1. Sr2ZrHfO6 (C2/m): HSE06 (remark: doubtful) hole mass (harmonic mean over directions) 2.062 m_e
2. Ti5NbCo6 (Immm): SevenNet-l3i5 (machine-learned potential) (remark: doubtful: it relaxed to a cell whose proportions differ from the given one's by over 8%) volume 13 Å³ per atom
3. ZrTi5C4 (P3m1): GGA-PBEsol volume 13 Å³ per atom
4. Hf2Cu2GaSiAs2 (P-4m2): r²SCAN density 9.464 g/cm³, mean distance to the nearest neighbour 2.588 Å, lattice constant a 3.655 Å, lattice constant c 9.608 Å, mean distance from the Ga site to its 8 nearest neighbours 2.716 Å
5. HfMo2Si3C6 (P3m1): r²SCAN density 6.035 g/cm³, mean distance to the nearest neighbour 1.948 Å, lattice constant a 3.181 Å, lattice constant c 16.53 Å, mean distance from the Hf site to its 4 nearest neighbours 2.111 Å
6. Hg2Zn3Se5 (R3m): SevenNet-0 (machine-learned potential) elastic constant C44 12.17 GPa, Poisson's ratio (Hill average) 0.364, longitudinal speed of sound in a polycrystal 3.319 km/s, transverse speed of sound in a polycrystal 1.533 km/s, elastic Debye temperature 172.8 K
7. CsRuO3 (P21/c): GGA-PBEsol (remark: not the ground state; doubtful: the gap is so narrow that the bands may be crossed or inverted) calculated band gap 0.1 eV
8. LaTaN2O (Fmmm), +1.5% biaxial strain in the (100) plane: r²SCAN energy relative to the unstrained cell 8.909 meV/atom, mean in-plane stress, positive in tension 7.338 GPa
9. LaOs2Hg2C (P4/mmm), on the lattice of LaOs2Zn2C: HSE06 density of states within about 0.2 eV of the Fermi level 0.358 states/eV per atom
10. C2H18CdN2O12S2 (P-1), at 1 GPa: GW (G0W0@r2SCAN) calculated smallest direct gap 8.229 eV
11. Mn2Rh5Cu (I4/mmm): GGA-PBEsol (remark: not the ground state) lattice constant a 5.311 Å, lattice constant c 7.373 Å, density 10.99 g/cm³, mean distance to the nearest neighbour 2.631 Å, shortest distance from Cu to its first shell of neighbours 2.631 Å, longest distance from Cu to its first shell of neighbours 2.655 Å
12. PbMn2F6 (P-31m): WC largest spin moment on one atom 4.588 μB
13. CoNi2Sb8 (P-1): SevenNet-0 (machine-learned potential) volume 22 Å³ per atom
14. Yb2CN2O2 (P-3m1): r²SCAN (remark: 4f levels left out) calculated band gap 4.5 eV
15. Fe2Pt2CuNi2 (C2/m): r²SCAN density of states within about 0.2 eV of the Fermi level 0.741 states/eV per atom, spin polarisation near the Fermi level -61.51 %, largest spin moment on one atom 3.108 μB
16. W5TiNi2 (P-4m2): HSEsol volume 14 Å³ per atom
17. MnCo2InN (P4/mmm): r²SCAN (remark: doubtful) formation energy -0.1 eV per atom
18. La3TiAl2O9 (P-3m1), at 12 GPa: r²SCAN volume 11 Å³ per atom
19. CuRuSi2 (P4/mmm): GGA-PBEsol volume 13 Å³ per atom
20. Sb7O5F11 (C2), at 7.5 GPa: TASK calculated band gap 5.0 eV
21. Fe3Cu (Pm-3m): LDA formation energy 0.1 eV per atom
22. CoW3 (Fm-3m): PET-OMat-S (machine-learned potential) volume 15 Å³ per atom
23. CdHg5S2Te4 (P3m1): SG4 (remark: without LO-TO splitting) highest zone-center phonon 257 cm⁻¹
24. Sc3Cu (Pm-3m): PET-OMat-S (machine-learned potential) formation energy 0.0 eV per atom
25. NaCu3S2 (R-3m): PET-OMat-S (machine-learned potential) (remark: without LO-TO splitting) highest zone-center phonon 232 cm⁻¹
26. Sc2RuAu (Pm-3m): GGA-PBEsol density of states within about 0.4 eV of the Fermi level 0.528 states/eV per atom
27. Fe2CdSi (P4/mmm): GGA-PBEsol density of states within about 0.2 eV of the Fermi level 0.915 states/eV per atom, mean Fermi velocity 2.959 10⁵ m/s, spin polarisation near the Fermi level -48.50 %, shear modulus (Hill average) 80.12 GPa, Young's modulus (Hill average) 205.3 GPa, elastic constant C11 274.1 GPa
28. Mo2Al3 (I4/mmm), at 6 GPa: LDA volume 14 Å³ per atom
29. Co5Fe (Cmmm): HSE06 density of states within about 0.2 eV of the Fermi level 0.320 states/eV per atom, spin polarisation near the Fermi level -30.46 %, largest spin moment on one atom 3.338 μB
30. BaSr2CaTe4 (P2/m): GGA-PBEsol lattice constant a 8.124 Å, lattice constant b 4.693 Å, lattice constant c 8.127 Å, density 4.905 g/cm³, mean distance to the nearest neighbour 3.288 Å, β of the conventional cell 109.5 °
31. ordered GaTe0.25Se0.75 (Cm): B1WC (remark: doubtful: it includes the strain energy of another functional's geometry) energy relative to the Pm order -4.410 meV/atom
32. C6H2Br2N2O (P212121), at 3 GPa: r2SCAN+D3(BJ) lowest optical phonon at the zone centre (negative if imaginary) 23.92 cm⁻¹